According to rev-vdW-DF2, an ordered monolayer of the carboxylic acid C3H6O2 (R-COOH → RCOO* + ½ H2, R = ethyl) on adsorbate-free Mo(110) surface (Γ = 4.09 molecules nm⁻², 2/cell) (remark: this kind of calculation missed its lab check; a carboxylate has bent over, and binds through its carbon too) has a monolayer thickness (from the uncoated surface's top atom to the molecules', not counting H) of 4.0 Å. At the rev-vdW-DF2 level, an ordered monolayer of the carboxylic acid C13H10O2 (R-COOH → RCOO* + H*, R = biphenyl-4-yl, H* on a surface anion) on pristine (-111) facet of monoclinic-phase HfO2 (Γ = 4.58 molecules nm⁻², 2/cell) (remark: this kind of calculation missed its lab check) shows a monolayer thickness (from the uncoated surface's top atom to the molecules', not counting H) of 10.0 Å. At the rev-vdW-DF2 level, an ordered monolayer of the phosphonic acid C6H2F5O3P (R-PO(OH)2 → RPO3H* + ½ H2, R = pentafluorophenyl) on bare Cu(111) (3.04 molecules per nm², 1 per cell) (remark: this kind of calculation missed its lab check) shows a monolayer thickness (from the uncoated surface's top atom to the molecules', not counting H) of 7.3 Å. According to rev-vdW-DF2, an ordered monolayer of the thiol C18H38S (R-SH → RS* + ½ H2, R = octadecyl) on clean TiN(100) surface (Γ = 3.2 molecules nm⁻², 2/cell) (remark: this kind of calculation missed its lab check) has a monolayer thickness (from the uncoated surface's top atom to the molecules', not counting H) of 14.7 Å.